Calculated properties

rev-vdW-DF2 predicts that a sheet of YCI (C2/m) (2 layers) has a vacuum work function of 4.56 eV.
HSE06@PBE gives the (110) surface plane of cubic Na2S (slab thickness = 9.3 Å) a computed min. direct gap of 3.263 eV.